Task: estimate the PET-OMat-S (machine-learned potential) result for Sc2Cd2C in R-3m.
Answer: atomic volume 19.5 Å³/atom